Computed values

| Formula | Symmetry | System | Method | Remark | Top optical phonon [cm⁻¹] |
|---|---|---|---|---|---|
| Cd$_2$S$_3$TeZn$_2$ | R3m, no. 160 | - | r2SCAN | without LO-TO splitting | 331 |
| Zr$_2$Co$_2$Ag intermetallic | Immm, no. 71 | +1.5% biaxial strain in the (001) plane | PET-OMat-S (machine-learned potential) | without LO-TO splitting | 253 |
| potassium indium phosphide K$_3$InP$_2$ | Ibam, no. 72 | - | r2SCAN | without LO-TO splitting | 272 |
| niobium nickel silicide NbNiSi$_2$ | P4/nmm, no. 129 | - | r2SCAN | without LO-TO splitting | 394 |
| Sc3In3AlN7 | R3m | - | r2SCAN | without LO-TO splitting | 665 |
| AsCuFSr | P4/nmm, no. 129 | +1.12% shear strain between [100] and [001] | SevenNet-0 (machine-learned potential) | without LO-TO splitting | 279 |
| AuAs | Cmcm | - | r2SCAN | without LO-TO splitting | 180 |
| cadmium zinc telluride Cd$_2$ZnTe$_3$ | P3m1, no. 156 | +1% biaxial strain in the (0001) plane | SevenNet-0 (machine-learned potential) | without LO-TO splitting | 156 |